{"formula": "β-Si3N4", "case": "Ti_i, spin-3/2 center with charge +1 and roughly S6 symmetry", "xc": "PBEsol on HSE06 geometries", "total spin population on the N atoms [electrons]": 0.43, "total spin population on the Si atoms [electrons]": 0.31, "total spin population on the Ti atoms [electrons]": 2.26}